Simulation summary

With r²SCAN+rVV10, we obtain for a substitutional iron impurity at the aluminum site (FeAl) in ordered Hf0.5Zr0.5In0.5Al0.5 (P4mm) (1 of 8 replaced) a ΔE_sub of 1.1 eV.

Calculations on a substitutional copper impurity at the silicon site (CuSi) (site 5 of 8) in 24R-SiC (doped with 12.5% copper) with r2SCAN meta-GGA yield a lattice parameter a of 3.077 angstrom, a cell length c of 61.12 angstrom, a ⟨d_NN⟩ (dopant site, 4-fold coordination) of 1.973 angstrom and an atomic volume change ΔΩ/Ω_0 of 1.024 %.

With PET-OMat-S (machine-learned potential), we obtain for La substituting for Y in Mg7Y3Ru (P63/mmc) (1 in 12) a ΔE_sub of -0.1 eV.

With HSEsol, we obtain for the (11-20) surface of V4N2PAs (P-6m2) (6.0 Å film) (remark: doubtful: it includes the strain energy of another functional's geometry) a γ_surf of 1.9 J/m2.

Calculations on a neutral carbon vacancy defect (VC) in NbAlC (P4/nmm) (48-atom supercell, referenced to the pure elements) with PET-OMAD-S (machine-learned potential) yield a defect formation energy of 0.5 eV.

With HSE06 hybrid DFT, we obtain for a substitutional aluminum impurity at the zinc site (AlZn) (site 1 of 2) in ordered Hg0.25Zn0.75Te (Pmm2) (1 of 12 replaced) a calculated widest band gap in the vicinity of the Fermi level of 1.306 eV and a calculated energy gap between occupied and unoccupied states of 0.000 eV.

With HSE06 hybrid DFT, we obtain for the CaHfO3(10-11) surface (R-3) (9.1 Å slab) an E_vac − E_CBM of 1.2 eV.

Calculations on a neutral C interstitial in Rh4PtGa5 (P4/mmm) (40-atom cell) with r2SCAN meta-GGA yield a maximum host-atom displacement of 0.528 angstrom.

Calculations on a neutral palladium vacancy defect (VPd) in PtPd3Cu3 (R-3) (28-atom supercell) with HSE06 hybrid DFT yield a density of states N(E) averaged over approximately E_F ± 0.4 eV of 0.529 states/eV per atom.

With PET-OMAD-S+D3(BJ) (machine-learned potential), we obtain for ordered Hf0.5Zr0.5SSe (C2/m) a mean atomic volume of 22 Å3/atom.

With DFT (PBEsol), we obtain for the (100) surface of Ni3Cu2Al5 (Cmmm) (4.1 Å film) a work function φ of 4.7 eV.

With MS1, we obtain for a sheet of Ta2W2S7Se (Cm) (2 layers) (remark: doubtful) a VBM depth below vacuum of 5.8 eV.